Ag2Mg(CO3)2 (C2/m)
functional: DFT (r2SCAN)
splitting of the top two valence bands: 0.01 eV